Computed values

| formula | symmetry | case | theory | remark | result |
|---|---|---|---|---|---|
| trigonal Pt$_2$Pd$_7$ | P$\bar{3}$1m, #162 | (11$\bar{2}$0) surface plane, t$_{film}$ = 4.8 Å | DFT-r2SCAN | - | electron work function 5.34 eV |
| hexagonal Ca$_5$Ir$_3$O$_{12}$ | P$\bar{6}$2m, #189 | $\mathrm{Hf_{Ca}}$ center (7-fold site), site fraction 1/10 | optB86b-vdW | doubtful: the average over energy may be far from the value at the Fermi level itself, and can even change the other way | D(E) averaged from about 0.4 eV below to about 0.4 eV above E$_F$ 0.489 states/eV per atom |
| tetragonal Ru$_4$CuAl$_5$ | P4/m, #83 | (101) surface plane, t$_{film}$ = 11.0 Å | r2SCAN+SOC | - | D(E) averaged from about 0.2 eV below to about 0.2 eV above E$_F$ 0.388 states/eV per atom |
| rhombohedral V$_3$Mo$_2$ | R$\bar{3}$m, #166 | (11$\bar{2}$0) surface plane, t$_{film}$ = 6.3 Å | DFT-r2SCAN | - | D(E) averaged from about 0.2 eV below to about 0.2 eV above E$_F$ 1.258 states/eV per atom |
| LaSc5Rh4 | P4/mmm | (110) surface, 9.1 Å film | optB88-vdW | - | D(E) averaged from about 0.2 eV below to about 0.2 eV above E$_F$ 0.854 states/eV per atom |
| NiB | Cmcm | - | DFT-HSE06 | - | D(E) averaged from about 0.4 eV below to about 0.4 eV above E$_F$ 0.200 states/eV per atom |
| Sc3Mn2PdGe3 | Amm2 | neutral Ge-on-Pd antisite, 36-atom cell, from the pure elements | DFT-r2SCAN | not the ground state; doubtful | defect formation energy 1.76 eV |
| rhombohedral Cd$_7$Se$_3$Te$_4$ | R3m, #160 | $\mathrm{Sb_{Se}}$ center (site 1 of 3), site fraction 1/9 | DFT-PBEsol | doubtful: the moment doesn't fit the electron count, so bands are partly filled on this k-mesh | computed energy separation between the highest filled and lowest empty states 0.000 eV |
| orthorhombic LiMnO$_2$ | Fddd, #70 | neutral $\mathrm{v_{O}}$ center, 32-atom supercell, elemental reference states | r2SCAN+rVV10 | - | defect formation energy 4.45 eV |
| Co7Ni2Cu | P3m1 | - | OFR2 | - | D(E) averaged from about 0.4 eV below to about 0.4 eV above E$_F$ 0.840 states/eV per atom; spin polarisation near the Fermi level -62.13 %; largest local spin magnetic moment μ$_{spin}$ 1.708 Bohr magnetons |
| monoclinic Ir$_3$Cu$_4$Al$_3$ | P2/m, #10 | (100) surface plane, t$_{film}$ = 16.9 Å | r2SCAN+SOC | - | D(E) averaged from about 0.2 eV below to about 0.2 eV above E$_F$ 0.448 states/eV per atom |
| tetragonal YZr$_2$N$_3$ | I4/mmm, #139 | (001) surface plane, t$_{film}$ = 20.9 Å | r2SCAN+D3(BJ) | - | E$_{surf}$ 2.05 J m⁻² |